Q: What does r2SCAN+rVV10 give for a free-standing (111) slab of polar orthorhombic (Pca21) ZrO2 with 8 cation layers (c-axis polarization, 46 Å² cell, 4 H2O added to each surface, 1 H⁺ relocated from the positively poled to the negatively poled surface) (remark: not checked against measurements)?
A: The Δd_7,8/d_bulk (cation layers counted from the positive-polarization face) is -0.3 %.

Task: estimate the r2SCAN+rVV10 result for an Al atom (in AlCl2; bonded to 2 Cl, and to 2 O of the surface) of the adsorbed product of the step O-H* + AlCl3 → O-AlCl2* + HCl on amorphous SiO2 with 4.1 OH groups/nm² (surface coverage 0.69 nm⁻²) (remark: one small patch, and a learned potential made the glass; the surface is metastable, as it has a lower form; the product may have lower forms).
Answer: shortest Al-Cl bond distance 2.09 Å, longest Al–Cl bond length 2.14 Å, d_min(Al_ads–O_surf) 1.72 Å, length of the longest bond from aluminum to surface oxygen 1.89 Å and z − z(top heavy atom of the adsorbate-free surface) 0.7 Å

Q: What does transition-state theory on ωB97M(2)//PBE0-D3(BJ) give for the gas-phase reaction As(iPr)3 → AsH(iPr)2 + propene (remark: not checked against measurements)?
A: The base-10 logarithm of the high-pressure limiting rate constant (in s⁻¹) at 200 °C is -16.8, the base-10 logarithm of the high-pressure limiting rate constant (in s⁻¹) at 300 °C is -11.5 and the base-10 logarithm of the high-pressure limiting rate constant (in s⁻¹) at 400 °C is -7.7.

Task: estimate the HSE06 on r2SCAN geometries result for a Ga atom (bonded to 5 O and 1 H; to 5 O without the defect; 1.84 Å from the defect) at an O vacancy holding one H (charge -1; as H on metal; the missing O was bonded to 2 In and 2 Ga; nearest metals Ga at 1.9 Å, Ga at 2.4 Å, In at 2.5 Å, In at 2.6 Å and In at 2.7 Å) in amorphous In-Ga oxide (In:Ga = 1:2) (remark: such values missed their lab check; a learned potential made the glass; metals trap two of the electrons, and in HSE06 such forms are almost never as stable as charge +1).
Answer: NQCC C_Q for Ga-71 -14.6 MHz

Q: What does detailed balance with unit sticking on r2SCAN+rVV10//rev-vdW-DF2 give for CH3C(CH3)NH adsorbed on Mo(321) (remark: the same calculation in rev-vdW-DF2 missed its lab check on binding energies)?
A: The log10 of the desorption rate constant in s⁻¹ at 200 °C is -9.4, the log10 of the desorption rate constant in s⁻¹ at 300 °C is -4.7 and the log10 of the desorption rate constant in s⁻¹ at 400 °C is -1.4.

Q: What does HSE give for NaPd3H2 (sodium palladium hydride) (Cmmm, #65) (structure optimized with r2SCAN, axes chosen so that b > a > c)?
A: The resistivity–mean free path product for transport along a, constant-λ approximation is 24.2 ×10⁻¹⁶ Ω m², the (ρ₀λ)_b, constant mean free path is 22.0 ×10⁻¹⁶ Ω m², the ρ₀λ product along c (constant mean free path approximation) is 10.6 ×10⁻¹⁶ Ω m² and the ρλ (constant λ, from direction-averaged σ) is 16.6 ×10⁻¹⁶ Ω m².

Q: What does r2SCAN ΔSCF on r2SCAN+rVV10 geometries give for an F atom (bonded to C, and to Hf of the surface) of intact adsorbed hexafluoroacetylacetone (enol) on hydroxylated m-HfO2(-111) with terminal and bridging OH coverages of 2.3 and 2.3 nm⁻² (surface coverage 0.76 nm⁻²) (remark: its lab check passed, but had no case like this; at best metastable, as a reacted form is lower; a bond of the surface opens)?
A: The binding energy Eb of the fluorine 1s level with respect to the vacuum level of the surface without adsorbates (calibrated to one measured line) is 693.04 eV.

Task: estimate the r2SCAN+rVV10 result for polar orthorhombic (Pca21) Hf0.5Zr0.5O2 with Y on 6.25% of the cation sites and compensating vacancies on 1.56% of the O sites (clamped to the polar phase's (001) plane at +3% biaxial strain, in its own lowest orientation, one quasi-random Hf15Zr15Y2O63 cell) (remark: not checked against measurements).
Answer: energy relative to the polar orthorhombic Pca2_1 film -25.0 meV per formula unit

Task: estimate the GGA-PBEsol result for rock salt-type GaN:Sc (29.2% of cations) (unstressed, disorder represented by a single Ga34Sc14N48 quasirandom cell).
Answer: unit-cell parameter a 4.303 Å

Task: estimate the r2SCAN+rVV10 result for layered hexagonal (held flat) AlN with Sc on 33.3% of the cation sites (clamped to the wurtzite phase's (0001) plane at +2% biaxial strain, one quasi-random Al32Sc16N48 cell) (remark: not checked against measurements).
Answer: energy relative to the wz film 112.4 meV per formula unit

Task: estimate the LAK with a full core hole on r2SCAN geometries result for an O atom (of a hydroxyl; neighbours Zn at 2.03 Å (which has 4 O), Zn at 2.09 Å (4 O), In at 2.15 Å (5 O); H at 0.980 Å; 0.98 Å from the defect) at interstitial H (charge +1; as a hydroxyl; nearest metals Zn at 2.4 Å, In at 2.5 Å, Zn at 2.8 Å, Zn at 2.9 Å and Ga at 3.2 Å) in low-density amorphous InGaZnO4 (4.75 g/cm³) (remark: such values missed their lab check; a learned potential made the glass; includes a lasting rearrangement of the glass).
Answer: shift in the O K-edge absorption threshold with respect to the same atom without the defect 1.80 eV and centre-of-gravity shift of the O K-edge absorption spectrum with respect to the same atom in the defect-free cell 0.81 eV

Task: estimate the PBEsol on rescaled r2SCAN geometries result for the Ru_Al + H_i defect complex in Al (Fm-3m, #225) (108-atom host supercell) (remark: not checked against measurements; takes r2SCAN's k-mesh correction, which is too large for this functional).
Answer: binding energy of the lowest-energy configuration found (positive = attractive) 0.059 eV

Task: estimate the r2SCAN-D4//rev-vdW-DF2 result for solid Ru(C6H8)(C6H6) (C6H8 has SMILES C1=CCCC=C1) (molecular crystal, space group P212121, 4 formula units per primitive cell) (remark: the same calculation in rev-vdW-DF2 missed its lab check on differences between like compounds; melting and decomposition are ignored; this method overstates metal-organics' vapor pressures, on average over tenfold; a very soft mode may overstate the entropy and pressure).
Answer: decadic logarithm of the saturation pressure p_sat in Pa at 25 °C 0.8, decadic logarithm of the saturation pressure p_sat in Pa at 50 °C 1.9, decadic logarithm of the saturation pressure p_sat in Pa at 100 °C 3.8, decadic logarithm of the saturation pressure p_sat in Pa at 150 °C 5.2 and temperature at which the vapour pressure of the solid reaches 1 Torr 328 K

Task: estimate the B2GP-PLYP-D3(BJ)//ωB97X-D3(BJ) result for the gas-phase dissociation CNMe → NMe + C (parent molecule: methyl isocyanide) (remark: not checked against measurements).
Answer: bond cleavage energy at 0 K 8.70 eV

Task: estimate the LDA on r2SCAN+rVV10 geometries result for a free-standing Hf0.5Zr0.5O2 slab (parent phase: monoclinic P21/c, orientation: (010), cation layers: 6) (layered Hf/Zr ordering, 3 adsorbed H2O per face, 27 Å² surface cell) (remark: not checked against measurements; some molecules are loosely bound and turn easily; sensitive to the arrangement of H).
Answer: absolute electrostatic potential energy difference between the vacuum regions on either side of the slab 0.08 eV

Task: estimate the RPBE//r2SCAN+rVV10 result for the etch step (*Si)2GeF2 + HF(g) → (*Si)GeF3 + *SiH (HF breaking the Ge-Si back bond; once the site has reacted with 1 F2) on Si0.5Ge0.5(100)-(2×1), with one F on each dimer atom (at a site where one Ge atom starts bonded to F at 1.72, F at 1.77, Si at 2.39, Si at 2.40 Å, 1.22 nm² cell) (remark: not checked against measurements; one random arrangement of the alloy).
Answer: ΔE_ads before reaction (negative if bound) -0.03 eV and reaction energy referenced to the separated reactants 0.15 eV

Task: estimate the transition-state theory on optB88-vdW//r2SCAN+rVV10 result for tricarbonyl(trimethylenemethane)ruthenium adsorbed on a full inhibitor layer of 1,2,4-triazole (bound by triazole → C2H2N3* + ½ H2; 5.6 per nm²), less one molecule per cell, on TiN (100), bare (in-plane cell area 1.78 nm²) (remark: not checked against measurements; with estimated vibrations).
Answer: Arrhenius Ea for molecular desorption at 250 °C 0.91 eV, base-10 logarithm of the rate constant for desorption of the intact molecule in s⁻¹ at 150 °C 6.7, base-10 logarithm of the rate constant for desorption of the intact molecule in s⁻¹ at 250 °C 8.8 and base-10 logarithm of the rate constant for desorption of the intact molecule in s⁻¹ at 350 °C 10.2

Q: What does r²SCAN give for an In atom (neighbours O at 2.07, 2.15, 2.16 and 2.44 Å; nearest metal Ga at 3.32 Å; 2.15 Å from the defect) with the most spin in its sphere at an O vacancy (charge +1; the missing O was bonded to 2 In and 1 Ga; nearest metals In at 2.1 Å, In at 2.3 Å, Ga at 3.3 Å, In at 3.4 Å and In at 3.6 Å) in indium gallium oxide (amorphous, 1 In per 1 Ga) (remark: a learned potential made the glass; it may ionize in a larger cell; this form is never the stable one in HSE06)?
A: The s-channel spin population in the atom's projector augmented-wave sphere is 0.147 electrons, the p-electron spin moment of the atom within its PAW sphere is 0.062 electrons and the d spin density integrated over the atom's PAW sphere is -0.002 electrons.

Task: estimate the transition-state theory on RPBE//r2SCAN+rVV10 result for the reaction Si (adatom) + Ga (top layer) → Si (top layer) + Ga (adatom) (an adatom's exchange into the top layer) on clean GaN(10-10) (1.32 nm² cell) (remark: not checked against measurements).
Answer: log10(k/s⁻¹) at 700 °C 7.5, log10(k/s⁻¹) at 900 °C 8.2 and log10(k/s⁻¹) at 1100 °C 8.8

Task: estimate the ωB97M-V//ωB97X-D3(BJ) result for the gas-phase dissociation GaEtCl → GaCl + C2H5 (remark: not checked against measurements).
Answer: bond cleavage energy at 0 K 0.63 eV

Q: What does r2SCAN+rVV10 give for the band of the symmetric Hf-Cl stretch of Cl bonded to Hf (one mode per cell) at the reacting site after the step Si-H* + HfCl4 → Si-HfCl3* + HCl on Si(111):H with one H on every atop site (1.2 nm² per periodic cell) (remark: the product may have lower forms)?
A: The harmonic frequency is 387 cm-1.

Q: What does RPBE give for WSi2 (tungsten silicide) (I4/mmm, #139) (C11b crystal, compressed along [001], cell otherwise free to relax)?
A: The compressive load per unit instantaneous area at 12% axial shortening is 95.5 GPa, the compressive load per unit instantaneous area at 14% axial shortening is 116.2 GPa and the compressive load per unit instantaneous area at 16% axial shortening is 133.2 GPa.

Q: What does GGA-PBEsol give for Zr3O (zirconium oxide) (R-3c, #167) (r2SCAN-optimized geometry)?
A: The average Fermi velocity is 2.85 ×10⁵ m/s.

Q: What does r²SCAN give for Co_Si at the CoSi2(111)/β-Si3N4(0001) coincidence interface (Si-terminated CoSi2) (interface area per antisite atom 0.49 nm², commensurate at 4:1 surface cells, 0° twist, Si3N4 strains -1.2% / -1.2%) (remark: not checked against measurements; an idealized interface, with no sites tried inside the Si3N4; the fracture surfaces are metastable)?
A: The ΔE_seg^s, bulk CoSi2 substitutional site → CoSi2 fracture surface, antisite atom (negative if segregation is favored) is -0.86 eV.